{"compound": "initially clean wurtzite ZnO(10-10) surface after adsorption of 11.9 H atoms per nm²", "system": "1.34 nm² supercell", "method": "r²SCAN+rVV10", "remark": "from a provisional projection", "initial mean ICOHP of intact O–Zn backbonds, surface O later bonded to 1 added H [eV]": -2.56, "⟨ICOHP⟩ of intact O–Zn backbonds, after modification, surface O with 1 added H [eV]": -1.61}